First-principles data

Crystal, Space group, Case, Theory, Remark, Electron effective mass m* [m₀]
TiSn3S7Se, P3m1, -, DFT (PBEsol), doubtful: the gap is so narrow that the bands may be inverted, 0.41
trigonal Ge2 Mg1 O5 Zr1, #156, -, r²SCAN+rVV10, -, 0.68
tetragonal lithium aluminate, #92, -1.6% biaxial strain parallel to (001), DFT (PBE), -, 0.46
anti-CdCl2-type cesium oxide, -, "biaxially strained by -2.25% in the (0001) plane, cell otherwise fixed", revPBE+D3(BJ), -, 0.36
rhombohedral Pb1 S2 Zn1, #160, -, DFT-LDA, -, 0.45
Pb3Se2Te, Immm, -0.8% uniaxial strain along [010], DFT-LDA, doubtful, 0.13
tetragonal Al2 O6 Sr1 Ti1, #123, -, revTPSS, -, 0.87
Li4TiCO6, C2, -, MS2, doubtful, 7.14
RuO4, C2/c, at 8 GPa, r²SCAN+rVV10, -, 1.80
monoclinic strontium zirconate, #8, -, GLLB-SC, -, 1.08
monoclinic As8 Ge3 K4 Na4 Si1, #5, -2.4% biaxial strain parallel to (001), PBEsol+D3, -, 1.05
trigonal S1 Se5 Sn3, #156, -, DFT-LDA, -, 0.26